Simulation summary

Al2B2P3Sb [R3m, #160] was studied in PET-MAD-S 1.6 (machine-learned potential), where its elastic stiffness coefficient c44 equals 51.82 GPa, its Poisson's ratio ν_H in the Hill approximation equals 0.232, its calculated Vickers hardness (empirical relation) equals 9.598 GPa, its longitudinal sound speed in the polycrystalline material equals 7.317 km/s, its isotropic aggregate V_S equals 4.320 km/s and its Debye temperature derived from elastic moduli equals 546.9 K.